crystal; symmetry; system; functional; remark; result
InGa3TeSe3; P1; sulfur substituting for selenium (S_Se) (site 6 of 6), 1 in every 12 substituted; rVV10; -; "length of lattice vector a 3.992 Å; lattice constant b 6.887 Å; c lattice constant 16.84 Å; ⟨d⟩ from the doped site to its 3 NNs 2.564 Å; per-atom volume change ΔV/V_0 -0.637 %"
ordered CoAs0.25Sb0.75; Pmm2; neutral native arsenic interstitial (As_i), supercell size: 32 atoms; rVV10; doubtful: a label or description may not fit the structure that was computed; density of states within about 0.4 eV of the Fermi energy 0.663 states/eV per atom